Computed values

Task: estimate the r²SCAN+D3(BJ)-ATM result for Ru<sub>Ti</sub> in rhombohedral BaTiO<sub>3</sub> (R3m) (1-in-9 replacement).
Answer: net spin magnetic moment per cell 2 Bohr magnetons and maximum spin magnetic moment on a single atom 1.227 Bohr magnetons

Task: estimate the r2SCAN result for V<sub>Y</sub><sup>×</sup> (site 1 of 2) in Y<sub>2</sub>SiMoO<sub>8</sub> (C2) (simulation box of 24 atoms).
Answer: net spin magnetic moment per cell 3 Bohr magnetons and maximum spin magnetic moment on a single atom 0.539 Bohr magnetons

Task: estimate the TASK result for Ga<sub>P</sub><sup>×</sup> (site 2 of 7) in InGa<sub>2</sub>Al<sub>4</sub>P<sub>7</sub> (Imm2) (simulation box of 28 atoms) (remark: doubtful: the moment doesn't fit the electron count, so bands are partly filled on this k-mesh).
Answer: net spin magnetic moment per cell 1 Bohr magnetons and maximum spin magnetic moment on a single atom 0.229 Bohr magnetons

Q: What does r2SCAN give for Cl<sub>i</sub><sup>×</sup> in WCl<sub>4</sub> (C2/m) (simulation box of 40 atoms)?
A: The net spin magnetic moment per cell is 1 Bohr magnetons and the maximum spin magnetic moment on a single atom is 0.278 Bohr magnetons.